{"compound": "rock-salt LaS", "space_group": "Fm3̄m, no. 225", "method": "SevenNet-l3i5 (machine-learned potential)", "remark": "without LO-TO splitting", "highest zone-center phonon [cm-1]": 245}
{"compound": "SnPtS4", "space_group": "P-3m1", "system": "-1% biaxial strain in the (0001) plane", "method": "PBE+D3(BJ)", "volume [Å³/atom]": 20.0}
{"compound": "Ge", "space_group": "Cmcm, no. 63", "method": "PET-OMat-S (machine-learned potential)", "bulk modulus [GPa]": 47, "experiment": "Ge (diamond, Fd-3m): bulk modulus 75 GPa (300 K)"}
{"compound": "Ga₂InScSe₆", "space_group": "P3̄m1, no. 164", "method": "LDA", "remark": "doubtful", "density of states within about 0.2 eV of the Fermi level [states/eV per atom]": 0.298}
{"compound": "Cd₃SSeTe", "space_group": "Cc, no. 9", "method": "Stillinger-Weber (force field)", "shear modulus (Hill average) [GPa]": 28.81, "Young's modulus (Hill average) [GPa]": 72.82, "highest zone-centre vibration of the computed cell [cm⁻¹]": 353.6, "energy relative to the Cm order with 71% unlike pairs [meV/atom]": 0.710}
{"compound": "CrNb₃Hf₃N₇", "space_group": "Cm, no. 8", "system": "-1.5% (010) biaxial strain", "method": "PBE", "calculated band gap [eV]": 0.00}
{"compound": "farringtonite Mg₃P₂O₈", "system": "strained +1.5% in shear between [100] and [010]", "method": "PBE", "mean distance to the nearest neighbour [Å]": 1.655, "shortest distance from O to its first shell of neighbours [Å]": 1.542, "longest distance from O to its first shell of neighbours [Å]": 1.565}
{"compound": "zinc-blende ZnSe", "space_group": "F-43m", "method": "PBEsol+D3(BJ)", "calculated band gap [eV]": 1.16, "experiment": "band gap 2.69 eV (direct)"}
{"compound": "MgCd2ZnS4", "space_group": "Pm", "system": "+2.4% biaxial strain in the (001) plane", "method": "r2SCAN+D4", "hole mass (harmonic mean over directions) [m_e]": 0.539, "energy relative to the unstrained cell [meV/atom]": 7.685, "mean in-plane stress, positive in tension [GPa]": 2.235}
{"compound": "PdTiZr₂Si₄", "space_group": "Pm, no. 6", "system": "-2.4% (010) biaxial strain", "method": "r2SCAN", "lattice constant a [Å]": 4.916, "lattice constant b [Å]": 3.775, "lattice constant c [Å]": 7.037, "density [g/cm³]": 5.711, "mean distance to the nearest neighbour [Å]": 2.490, "shortest distance from Zr to its first shell of neighbours [Å]": 2.608}
{"compound": "Cu₃Ir", "space_group": "Fm3̄m, no. 225", "method": "LDA", "remark": "without LO-TO splitting", "highest zone-center phonon [cm-1]": 233}
{"compound": "Nb₂O₅", "space_group": "P2₁/m, no. 11", "method": "PBE+D3(BJ)", "formation energy [eV/atom]": -2.63, "experiment": "Nb2O5 (phase not stated): formation enthalpy -462.96 kcal/mol (298 K)"}